Calculated properties

According to r2SCAN meta-GGA, a Ga atom (bonded to 6 O; 3.72 Å from the defect) at an O vacancy holding one H (charge +1; as H on metal; the missing O was bonded to 2 Ga and 1 Zn; nearest metals Ga at 1.9 Å, Zn at 1.9 Å, Ga at 2.4 Å, Ga at 2.4 Å and Ga at 3.4 Å) in amorphous multicomponent oxide with In, Ga and Zn cations in a mole ratio of 2:1:1 (remark: such values missed their lab check; a learned potential made the glass; the sign means little, as η is near 1) has a quadrupole coupling C_Q of ⁷¹Ga of -15.2 MHz and a field-gradient asymmetry η of 0.90.
According to PBE0-D3(BJ), the gas-phase reaction SiPh(OMe)3 → SiPh(OMe)2 + OMe (remark: not checked against measurements) has a bond dissociation enthalpy at 298 K of 479.3 kJ/mol and a reaction entropy at 298 K and 1 bar of 178 J/(mol K).
According to TASK on r2SCAN geometries, SnO2 (P42/mnm) with Br on 3.12% of the O sites (1.7×10²¹ cm⁻³) (periodic array of neutral dopants, at the undoped r2SCAN lattice, site symmetry m, no spin-orbit coupling) (remark: the same calculation in HSE06 missed its lab check; another form is close in energy, and other methods may prefer it) has a rise of the absorption edge (undoped host with as many electrons in rigid bands) of 1.736 eV, an optical effective mass (undoped host with as many electrons in rigid bands) of 0.458 m_e and a unscreened plasma energy (undoped host with as many electrons in rigid bands) of 2.28 eV.
According to B3LYP-D4/C-PCM with 12 explicit outer waters, aqueous [V(OH)(H2O)5]²⁺ (octahedral, triplet) has a mean bond length from V to hydroxide of 1.862 Å, a mean bond length from V to water of 2.078 Å, a mean number of hydrogen bonds donated to the outer waters of 10.3 and a mean number of hydrogen bonds accepted from the outer waters of 3.
At the HSE06 hybrid DFT level, P on Si's site next to interstitial H in 4H-SiC in P63mc (in its lowest form at each charge) (remark: the pair may not be bound; its two charges lie on unlike sites or axes; not checked against measurements) shows a transition level above valence band (+2/0) of 1.34 eV, a pressure coefficient of the transition level's height above the valence band (+2/0) of 1 meV/GPa and a pressure coefficient of the transition level's depth below the conduction band (+2/0) of 1 meV/GPa.
At the transition-state theory on HSE06-D3(BJ)//r2SCAN+rVV10 level, the reaction [C5H7O2]* + Hf(NMe2)4 → NMe2* + [C5H7O2]Hf(NMe2)3* (Hf(NMe2)4 = tetrakis(dimethylamido)hafnium) at a full inhibitor layer of acetylacetone (enol) (bound by Hacac + OH* → C5H7O2* + H2O; 2.8 per nm²) on model of the native oxide film on cobalt, wurtzite CoO(0001) with bridging OH at a surface density of 5.7 nm⁻² (1.40 nm² cell, gas at 10 Pa) (remark: not checked against measurements; a higher saddle may lie on the way; a surface atom is drawn up, over an unknown barrier; an unconfirmed saddle; other bonds change too; with estimated vibrations) shows a log10 of the net rate per site in s⁻¹, ignoring competing reactions (150 °C) of -38.9, a log10 of the net rate per site in s⁻¹, ignoring competing reactions (250 °C) of -32.5 and a log10 of the net rate per site in s⁻¹, ignoring competing reactions (350 °C) of -28.1.
According to r2SCAN meta-GGA, Cu self-diffusion along the coincidence interface of Cu(111) with Mo(110) (matched at 10:8 surface cells, rotated by 5.3°, Mo strained by 0.3% and -1.7%) (remark: this method missed its lab check; an idealized interface) has a migration barrier of the Cu vacancy (along [-101]) of 0.57 eV, a migration barrier of the Cu vacancy (along [1-21]) of 0.76 eV, a migration barrier of the Cu self-interstitial (along [-101]) of 0.51 eV and a migration barrier of the Cu self-interstitial (along [1-21]) of 0.52 eV.
At the r2SCAN with semicore states level, an O atom (bonded to 1 In, 1 Ga and 1 Zn at 1.86 to 2.15 Å) in amorphous multicomponent oxide with In, Ga and Zn cations in a mole ratio of 1:2:1 (defect-free, quenched sample 1) (remark: such values missed their lab check; a learned potential made the glass) shows a quadrupole coupling C_Q of ¹⁷O of 5.78 MHz.
According to r2SCAN meta-GGA, an O atom (bonded to 3 In; to 3 In and 1 Zn without the defect; 1.52 Å from the defect) at an O vacancy holding two H (charge +2; as one H on metal and a hydroxyl; the missing O was bonded to 1 In and 2 Zn; nearest metals Zn at 1.9 Å, In at 2.2 Å, Zn at 2.4 Å, In at 3.1 Å and Zn at 3.6 Å) in amorphous In-Ga-Zn oxide (In:Ga:Zn = 2:1:3) (remark: not checked against measurements; a learned potential made the glass; without the cell's charged background, about 0.2 eV higher per unit of positive charge; with the core hole its sign may differ) has an initial-state O 1s binding-energy shift (relative to its element's mean in the defect-free film) of 0.26 eV and an initial-state O 1s binding-energy shift (relative to the same atom without the defect) of 0.72 eV.
According to ωB97X-D3(BJ), gaseous SiF3(NH2)⁻ (doublet, anion of: aminotrifluorosilane) (remark: the ion is at best metastable) has a zero-point energy of 0.920 eV, a lowest harmonic wavenumber of 173 cm-1 and a highest harmonic wavenumber of 3710 cm-1.
At the optB86b-vdW level, a 4-layer stack of InSe in AbbA BccB AbbA BaaB stacking (sites lettered from the bottom, anions in capitals) (remark: not checked against measurements) shows a lattice constant (fixed at the lone layer's) of 4.022 Å, an interlayer binding energy (per interface) of 18.72 meV/Å², an electrostatic potential step (vacuum above minus below) of -2.3 mV and an out-of-plane 2D polarization (positive upward) of -0.020 pC/m.
At the BEEF-vdW on rescaled rev-vdW-DF2 geometries level, Br in place of one Rh atom 0.5 Å below the Si-terminated MnP-type RhSi(011) surface (axes b < a < c, Br relaxes off the site) (remark: the same calculation in rev-vdW-DF2 missed its lab check on pure metals; metastable, as the impurity lies lower away from the site; reference state: a whole plane shifted sideways, so it may depend on the slab's size; reference state: metastable, as a structure with a displaced host atom lies lower) shows a segregation energy (from the like site 3.3 Å deep, negative if this site is favored) of -3.90 eV.
According to r2SCAN+rVV10//rev-vdW-DF2, Si₂H₆ on the Sc/Si-terminated ScSi(010) surface (c < a < b setting) (remark: the same calculation in rev-vdW-DF2 missed its lab check on binding energies) has a harmonic free energy of adsorption at 10 Pa (200 °C) of -0.68 eV, a harmonic free energy of adsorption at 10 Pa (300 °C) of -0.41 eV and a harmonic free energy of adsorption at 10 Pa (400 °C) of -0.14 eV.
According to transition-state theory on rev-vdW-DF2//r2SCAN+rVV10, the reaction Ge2H6(g) → GeH3* + GeH3* (dissociative adsorption) at neighbouring atoms of two dimers in one row (bare Ge and bare Ge) on Si(001)-(2×1):H surface, apart from the reacting sites (2.36 nm² cell) (remark: r2SCAN+rVV10 missed its lab check on barriers) has a log10 of the rate of crossing the barrier in s⁻¹ (from the gas at 1 Torr, per free site, 400 °C) of 1.3, a log10 of the rate of crossing the barrier in s⁻¹ (from the gas at 1 Torr, per free site, 600 °C) of 1.4, a log10 of the rate of crossing the barrier in s⁻¹ (from the gas at 1 Torr, per free site, 800 °C) of 1.4, a log10 of the rate of crossing the barrier in s⁻¹ (from the gas at 1 Torr, per free site, 1000 °C) of 1.5, a log10 of the rate constant of crossing the barrier in s⁻¹ (from the adsorbed state, 400 °C) of 8.0 and a log10 of the rate constant of crossing the barrier in s⁻¹ (from the adsorbed state, 600 °C) of 8.9.
At the HSE06 hybrid DFT level, Pca2_1 HfO₂:W with 6.25% W and 3.12% charge-compensating vacancies, both on the cation sublattice (stress-free, one quasi-random Hf29W2O64 cell, single domain, axis 1 the long one and 3 along the polarization as counted from fluorite) (remark: not checked against measurements) shows a piezoelectric constant e33 of -2.13 C/m², a piezoelectric constant e31 of -3.72 C/m², a piezoelectric constant e32 of -2.38 C/m², a piezoelectric constant e15 of -0.51 C/m² and a piezoelectric constant e24 of 0.24 C/m².
At the PBE0-D3(BJ)//ωB97X-D3(BJ) level, O atom elimination from As(O)H₂ upon gas-phase electron capture to leave the AsH₂⁻ anion (remark: not checked against measurements) shows a thermochemical threshold energy at 0 K of 2.14 eV.
According to DD-PBE0 on HSE06 geometries, Ga on the In site in cubic In₂O₃ (charge +1, spin 1/2, on the In site with 6 O at a mean 2.18 Å, about C1 symmetry, nucleus: Ga with 6 O at 1.97 to 2.13 Å, part of the defect, 2.13 Å from the atom with the most spin) has a quadrupole coupling eQVzz/h of ⁶⁹Ga of 13.9 MHz and a net spin on the atom (in its Voronoi cell) of -0.007 electrons.
According to rev-vdW-DF2, dissociation of adsorbed AlI₃ into AlI₂* and I* on Al-terminated Al₃Ti(110) (remark: this method missed its lab check; it probably has a faster way to split) has an activation barrier from the adsorbed reactant of 0.01 eV and an energy of the transition state relative to the gas-phase reactant of -2.43 eV.
According to LAK on r2SCAN geometries, an O atom (bonded to 2 In and 1 Zn; 3.05 Å from the defect) at an O vacancy holding one H (charge +1; as H on metal; the missing O was bonded to 2 Ga and 1 Zn; nearest metals Ga at 1.7 Å, Zn at 1.8 Å, Ga at 2.1 Å, Zn at 3.6 Å and In at 3.6 Å) in a-InGaZnO₄ obtained at a quenching rate of 3 K ps⁻¹ (remark: such values missed their lab check; a learned potential made the glass; includes a lasting rearrangement of the glass) has a quadrupole coupling C_Q of ¹⁷O of 5.68 MHz.
At the r2SCAN-D4/SMD//B3LYP-D4 level, the aqueous cleavage of the Al-O bond of [Al(OH)3-OSi(OH)3]⁻ (a cluster model of a silicate of Al) by HF with H3O⁺ (3 further explicit waters, etchant at 1 mol/L, its parts already together, a path on which the metal first binds the new group) (remark: this method missed its lab check; includes the metal's uptake of water; the metal may hold too few waters; forms with a further bridge, which can be much lower, were left out) shows a Gibbs energy of the reactant complex relative to the separated reactants (25 °C) of -48.5 kJ/mol, a Gibbs energy of the first transition state relative to the separated reactants (Al-F forms, 25 °C) of -17.5 kJ/mol, a Gibbs energy of the first intermediate relative to the separated reactants (with the bond whole and a new group other than water on the metal, 25 °C) of -79.1 kJ/mol, a Gibbs energy of the second intermediate relative to the separated reactants (with the bond whole and a new group other than water on the metal, 25 °C) of -53.5 kJ/mol, a Gibbs energy of the third transition state relative to the separated reactants (Al-O breaks, 25 °C) of -37.9 kJ/mol and a Gibbs energy of the product complex relative to the separated reactants (25 °C) of -64.7 kJ/mol.
According to B2GP-PLYP-D3(BJ)//ωB97X-D3(BJ), bond scission in a free P(NH₂) molecule yielding P and NH₂ (remark: not checked against measurements; a ground state's spin is unsure) has a bond dissociation energy at 0 K of 3.07 eV.
At the r2SCAN+rVV10//rev-vdW-DF2 level, the surface step CNH(ads) → NH(ads) + C(ads) on C54-phase TiSi₂(111) with Si termination (remark: the same calculation in rev-vdW-DF2 missed its lab check; the surface itself rearranges) shows an activation barrier from the adsorbed reactant of 0.57 eV.
At the transition-state theory on r2SCAN+rVV10 level, the reaction [C4H7O]* + Mo(PhEt)2 → [C4H7O]Mo(PhEt)* + PhEt (Mo(PhEt)2 = bis(ethylbenzene)molybdenum) at a full inhibitor layer of butanal (bound by butanal → C4H7O* + ½ H2; 5.9 per nm²), less one molecule per cell, on bare Mo(110) (1.54 nm² cell, gas at 10 Pa) (remark: not checked against measurements; from a constrained structure, not a true saddle; the true top may be higher; with estimated vibrations) shows a log10 of the prefactor of the reaction from the adsorbed state in s⁻¹ (250 °C) of 12.5 and a log10 of the rate constant of the reaction from the adsorbed state in s⁻¹ (250 °C) of -16.7.
According to ωB97M-V without VV10//ωB97X-D3(BJ), gaseous CoHCl (name: chlorohydridocobalt) (remark: not checked against measurements) has a mean static electronic polarizability of 6.50 Å³.